- Cu3Pt4 [I4/mmm]: LDA electronic density of states near the Fermi level (within about 0.4 eV) 0.952 states/eV per atom